Simulation summary

Task: estimate the GGA-PBE result for BiK2NbO6 [Fm-3m, no. 225].
Answer: compression modulus 96 GPa

As measured, Re3Si (phase not stated) has a formation enthalpy of -12.6 kcal/mol (298 K).
Q: What does GGA-PBEsol give for Re3Si [Pm-3n]?
A: The formation energy from the elements is 0.22 eV atom⁻¹.

As measured, TiO2 (phase not stated) has a formation enthalpy of -944.7 kJ/mol (298 K).
Task: estimate the r²SCAN result for titanium dioxide [P3221, no. 154] (remark: doubtful: it includes the strain energy of another functional's geometry).
Answer: formation energy from the elements -3.20 eV atom⁻¹

Q: What does GGA-PBE give for a sheet of CdCuBr4?
A: The magnetization M is 0.17 μB per atom.

Q: What does GGA-PBE give for Fe2Mn3O5 [R-3m, no. 166]?
A: The magnetization M is 2.20 μB per atom.

Q: What does GGA-PBE give for Al6NbTi [C2/m, no. 12] (-1% biaxial strain in the (100) plane)?
A: The calculated band-gap energy is 0.00 eV.

Q: What does GGA-PBE give for Pb4Se5Sn [I4/mmm, no. 139] (-2% biaxial strain in the (001) plane)?
A: The volume is 28.6 Å3/atom.

Q: What does GGA-PBEsol give for MoReS8Ti2 [P3m1, no. 156]?
A: The magnetization M is 0.00 μB per atom.

Q: What does GGA-PBEsol give for GeO4Si [I41md, no. 109]?
A: The volume is 8.6 Å3/atom.

Q: What does GGA-PBE give for GeSiTiZr [Pm, no. 6]?
A: The N(E) within ~0.2 eV of EF is 0.270 states/eV per atom.

Q: What does GGA-PBEsol give for CCa2LaP [P4mm, no. 99] (+0.75% biaxial strain in the (001) plane)?
A: The N(E) within ~0.2 eV of EF is 0.131 states/eV per atom, the strain energy Es is 0.614 meV per atom and the average in-plane stress (σxx + σyy)/2 (tensile > 0) is 0.533 GPa.

Task: estimate the GGA-PBE result for N3NbZr2 [C2/m, no. 12].
Answer: calculated band-gap energy 0.00 eV